Calculated properties

Formula	Method	Adatom energy at the step bottom relative to the terrace [eV]
single Ir adatom at an A step (with a square microfacet) of Re(0001)	r²SCAN+rVV10	-1.326